With DFT (LDA), we obtain for N₂ScY (space group P4/mmm, No. 123) a C44 of 146.8 GPa. Calculations on Ta3Mo3C4Si2 (space group P-3m1) with SevenNet-l3i5 (machine-learned potential) yield a C44 of 102.5 GPa.